Calculated properties

Formula	Symmetry	Functional	Result
C16H14N2O4Zn	P-1	r2SCAN + spin-orbit coupling	valence-band spin-splitting energy 0.00 meV; spin-splitting parameter α of the valence band 0.00 eV Å; conduction-band spin splitting 0.00 meV; conduction band spin splitting parameter αc 0.00 eV Å
Ba3Si6O12N2	P-3, no. 147	r2SCAN + spin-orbit coupling	valence-band spin-splitting energy 0.00 meV; spin-splitting parameter α of the valence band 0.00 eV Å; conduction-band spin splitting 0.00 meV; conduction band spin splitting parameter αc 0.00 eV Å
Cs2RbRh3F12	R-3m, no. 166	r2SCAN + spin-orbit coupling	valence-band spin-splitting energy 0.00 meV; spin-splitting parameter α of the valence band 0.00 eV Å; conduction-band spin splitting 0.00 meV; conduction band spin splitting parameter αc 0.00 eV Å
C6H18AsCl2NSi2	P-1	r2SCAN + spin-orbit coupling	valence-band spin-splitting energy 0.00 meV; spin-splitting parameter α of the valence band 0.00 eV Å; conduction-band spin splitting 0.00 meV; conduction band spin splitting parameter αc 0.00 eV Å
KTl2GaI4	P2/m, no. 10	r2SCAN + spin-orbit coupling	valence-band spin-splitting energy 0.00 meV; spin-splitting parameter α of the valence band 0.00 eV Å; conduction-band spin splitting 0.00 meV; conduction band spin splitting parameter αc 0.00 eV Å
Fr2Na3Br5	C2/m, no. 12	r2SCAN + spin-orbit coupling	valence-band spin-splitting energy 0.00 meV; spin-splitting parameter α of the valence band 0.00 eV Å; conduction-band spin splitting 0.00 meV; conduction band spin splitting parameter αc 0.00 eV Å
CsNaLiSb	P2_1/m, no. 11	r2SCAN + spin-orbit coupling	valence-band spin-splitting energy 0.00 meV; spin-splitting parameter α of the valence band 0.00 eV Å; conduction-band spin splitting 0.00 meV; conduction band spin splitting parameter αc 0.00 eV Å
(N2H6)(H2PO4)2	P2_1/c, no. 14	r2SCAN + spin-orbit coupling	valence-band spin-splitting energy 0.00 meV; spin-splitting parameter α of the valence band 0.00 eV Å; conduction-band spin splitting 0.00 meV; conduction band spin splitting parameter αc 0.00 eV Å
RbZnAuS2	Cmme	r2SCAN + spin-orbit coupling	valence-band spin-splitting energy 0.00 meV; spin-splitting parameter α of the valence band 0.00 eV Å; conduction-band spin splitting 0.00 meV; conduction band spin splitting parameter αc 0.00 eV Å
Na2GeOS2	Cmc2_1, no. 36	r2SCAN + spin-orbit coupling	valence-band spin-splitting energy 0.00 meV; conduction-band spin splitting 0.00 meV
Sr3WN4	Pmn2_1, no. 31	r2SCAN + spin-orbit coupling	valence-band spin-splitting energy 0.00 meV; conduction-band spin splitting 0.00 meV
K2TeSe3	P2_1/c, no. 14	r2SCAN + spin-orbit coupling	valence-band spin-splitting energy 0.00 meV; spin-splitting parameter α of the valence band 0.00 eV Å; conduction-band spin splitting 0.00 meV; conduction band spin splitting parameter αc 0.00 eV Å
HgSb4S8	C2/c	r2SCAN + spin-orbit coupling	valence-band spin-splitting energy 0.00 meV; spin-splitting parameter α of the valence band 0.00 eV Å; conduction-band spin splitting 0.00 meV; conduction band spin splitting parameter αc 0.00 eV Å
C10H12CdN4O4	P-1	r2SCAN + spin-orbit coupling	valence-band spin-splitting energy 0.00 meV; spin-splitting parameter α of the valence band 0.00 eV Å; conduction-band spin splitting 0.00 meV; conduction band spin splitting parameter αc 0.00 eV Å
Cs2CeAc2S6	C2/m, no. 12	r2SCAN + spin-orbit coupling	valence-band spin-splitting energy 0.00 meV; spin-splitting parameter α of the valence band 0.00 eV Å; conduction-band spin splitting 0.00 meV; conduction band spin splitting parameter αc 0.00 eV Å
NaH2ICl8	C2/m	r2SCAN + spin-orbit coupling	valence-band spin-splitting energy 0.00 meV; spin-splitting parameter α of the valence band 0.00 eV Å; conduction-band spin splitting 0.00 meV; conduction band spin splitting parameter αc 0.00 eV Å
La2SnF8	C2/m, no. 12	r2SCAN + spin-orbit coupling	valence-band spin-splitting energy 0.00 meV; spin-splitting parameter α of the valence band 0.00 eV Å; conduction-band spin splitting 0.00 meV; conduction band spin splitting parameter αc 0.00 eV Å
CaLaCuSeS2	Cmcm, no. 63	r2SCAN + spin-orbit coupling	valence-band spin-splitting energy 0.00 meV; spin-splitting parameter α of the valence band 0.00 eV Å; conduction-band spin splitting 0.00 meV; conduction band spin splitting parameter αc 0.00 eV Å
K5OBr2Cl	Immm	r2SCAN + spin-orbit coupling	valence-band spin-splitting energy 0.00 meV; spin-splitting parameter α of the valence band 0.00 eV Å; conduction-band spin splitting 0.00 meV; conduction band spin splitting parameter αc 0.00 eV Å
Ca3Ti2O7	Pbcn, no. 60	r2SCAN + spin-orbit coupling	valence-band spin-splitting energy 0.00 meV; spin-splitting parameter α of the valence band 0.00 eV Å; conduction-band spin splitting 0.00 meV; conduction band spin splitting parameter αc 0.00 eV Å
pyrite-type magnesium ditelluride	-	r2SCAN + spin-orbit coupling	valence-band spin-splitting energy 0.00 meV; spin-splitting parameter α of the valence band 0.00 eV Å; conduction-band spin splitting 0.00 meV; conduction band spin splitting parameter αc 0.00 eV Å
CH3NH3SnBr3	Pm, no. 6	r2SCAN + spin-orbit coupling	valence-band spin-splitting energy 20 meV; spin-splitting parameter α of the valence band 0.89 eV Å; conduction-band spin-orbit splitting ΔSO 0.46 eV; conduction-band spin splitting 61 meV; conduction band spin splitting parameter αc 1.4 eV Å
CaO2	Pna21	r2SCAN + spin-orbit coupling	valence-band spin-splitting energy 2 meV; conduction-band spin splitting 2 meV
K2Li2ZrS4	C2/m, no. 12	r2SCAN + spin-orbit coupling	valence-band spin-splitting energy 0.00 meV; spin-splitting parameter α of the valence band 0.00 eV Å; conduction-band spin splitting 0.00 meV; conduction band spin splitting parameter αc 0.00 eV Å